DFT results

1. Hf6ZnBi2 (P-62m): GGA-PBEsol DOS near EF (about ±0.2 eV) 0.424 states/eV per atom
2. HfTiMoPd (P4mm): SCAN DOS near EF (about ±0.2 eV) 0.612 states/eV per atom, Fermi-surface average of vF 3.932 10⁵ m/s
3. YCu (Cmcm): optB88-vdW DOS near EF (about ±0.2 eV) 0.859 states/eV per atom, Fermi-surface average of vF 3.126 10⁵ m/s
4. Ti2Co3Al (Cmmm): SOGGA DOS near EF (about ±0.2 eV) 0.652 states/eV per atom, degree of spin polarisation around EF 35.43 %, maximum local spin moment 0.750 μ_B
5. TaRe2S4Se2 (P3m1): DFT-LDA DOS near EF (about ±0.2 eV) 0.738 states/eV per atom
6. MnAu6Li (C2/m): r2SCAN meta-GGA DOS near EF (about ±0.2 eV) 0.295 states/eV per atom, degree of spin polarisation around EF -15.22 %, maximum local spin moment 4.234 μ_B
7. TaTiN (P4/nmm): DFT-LDA DOS near EF (about ±0.2 eV) 0.938 states/eV per atom
8. La4RhLi3 (Pmm2): GGA-PBEsol DOS near EF (about ±0.2 eV) 1.077 states/eV per atom, Voigt–Reuss–Hill shear modulus 8.82 GPa, polycrystalline Young's modulus (Hill) 23.62 GPa, νH 0.339, polycrystalline longitudinal sound velocity 2.640 km s⁻¹, polycrystalline shear wave velocity 1.302 km s⁻¹
9. CdMoN2 (P6_3mc): GGA-PBEsol DOS near EF (about ±0.2 eV) 0.152 states/eV per atom
10. Hf2Co3Ni4 (C2/m), -2.4% isotropic strain within the (010) plane: WC DOS near EF (about ±0.2 eV) 0.942 states/eV per atom, degree of spin polarisation around EF -26.84 %, maximum local spin moment 1.025 μ_B
11. Gd2C (R-3m), -2% strain applied along the [0001] axis: HSE06 hybrid DFT DOS near EF (about ±0.2 eV) 0.327 states/eV per atom, degree of spin polarisation around EF 9.94 %, maximum local spin moment 7.182 μ_B, strain energy 1.591 meV/atom, uniaxial stress (tension positive) -1.342 GPa
12. WMo5N3 (P3m1), +2% isotropic strain within the (0001) plane: GGA-PBEsol DOS near EF (about ±0.2 eV) 0.605 states/eV per atom, strain energy 15.38 meV/atom, ⟨σ∥⟩ (tension positive) 9.420 GPa
13. FeCo3Pt (P2_1/m): HSE06 hybrid DFT DOS near EF (about ±0.2 eV) 0.298 states/eV per atom, degree of spin polarisation around EF -39.83 %, maximum local spin moment 3.386 μ_B
14. Hf2S3 (C2/m): HSE06 hybrid DFT DOS near EF (about ±0.2 eV) 0.336 states/eV per atom
15. Mo5Ru3Ni2 (Cm), at 7.5 GPa: BEEF-vdW DOS near EF (about ±0.2 eV) 0.937 states/eV per atom
16. Sc4RhCu2Al (R-3m): r2SCAN meta-GGA DOS near EF (about ±0.2 eV) 0.586 states/eV per atom
17. Ti3Mo2C2N3 (R3m), at 12 GPa: rSCAN DOS near EF (about ±0.2 eV) 0.404 states/eV per atom
18. FePd6Sb (P4/mmm), +1.5% isotropic strain within the (001) plane: r2SCAN meta-GGA DOS near EF (about ±0.2 eV) 0.543 states/eV per atom, degree of spin polarisation around EF -40.31 %, maximum local spin moment 3.588 μ_B
19. LaPtPb2Si (I4mm), -2.4% strain applied along the [110] axis: optB88-vdW DOS near EF (about ±0.2 eV) 0.464 states/eV per atom, strain energy 2.833 meV/atom, uniaxial stress (tension positive) -1.410 GPa
20. MgAu5 (P-62m): SCAN DOS near EF (about ±0.2 eV) 0.264 states/eV per atom
21. Fe3Co3Ni2 (P4mm): GGA-PBEsol DOS near EF (about ±0.2 eV) 0.824 states/eV per atom, degree of spin polarisation around EF -58.80 %, maximum local spin moment 2.692 μ_B, MAE per atom (> 0 for easy axis) -0.008 meV/atom, MAE density (easy axis if positive) -0.115 MJ/m³, orbital magnetic moment of the most magnetic element 0.055 μ_B
22. ordered Hf2.5Zr0.5Rh2 (P4/mmm): r2SCAN meta-GGA DOS near EF (about ±0.2 eV) 0.725 states/eV per atom
23. NiRu7 (P-6m2), -1% isotropic strain within the (10-10) plane: r2SCAN meta-GGA DOS near EF (about ±0.2 eV) 1.073 states/eV per atom, strain energy 5.523 meV/atom, ⟨σ∥⟩ (tension positive) -6.449 GPa
24. FePtNi4 (C2/m): r2SCAN meta-GGA DOS near EF (about ±0.2 eV) 0.638 states/eV per atom, degree of spin polarisation around EF -55.62 %, maximum local spin moment 3.147 μ_B
25. Pd3Au2Ga2 (C2/m), -3% uniaxial strain along [001]: HSE12s (remark: doubtful: the cells may differ in a second way, such as a distortion that only some of them made, so their differences needn't come from the stated change) DOS near EF (about ±0.2 eV) 0.265 states/eV per atom, strain energy -0.447 meV/atom, uniaxial stress (tension positive) -1.664 GPa
26. Rh2Pt2Cu3 (C2/m): r2SCAN meta-GGA DOS near EF (about ±0.2 eV) 0.992 states/eV per atom
27. La4As2SSe2 (C2/m), under uniaxial strain of +2% in the [010] direction, other dimensions fixed: HSE06 hybrid DFT DOS near EF (about ±0.2 eV) 0.190 states/eV per atom
28. Zr3ReAl3Si2 (P-62m), +2% strain applied along the [0001] axis: r2SCAN+SOC DOS near EF (about ±0.2 eV) 0.508 states/eV per atom
29. IrO2 (P4_2/mnm), +2.25% [100]/[001] shear strain: r2SCAN meta-GGA DOS near EF (about ±0.2 eV) 0.474 states/eV per atom, strain energy 1.952 meV/atom, stress in shear 2.622 GPa
30. GeGa2Se4, free-standing 2D crystal: r2SCAN meta-GGA DOS near EF (about ±0.2 eV) 0.200 states/eV per atom
31. HfTaS2Te2 (P3m1): r2SCAN+rVV10 DOS near EF (about ±0.2 eV) 0.523 states/eV per atom
32. Pt3Cu2 (R-3m): r2SCAN+SOC DOS near EF (about ±0.2 eV) 0.729 states/eV per atom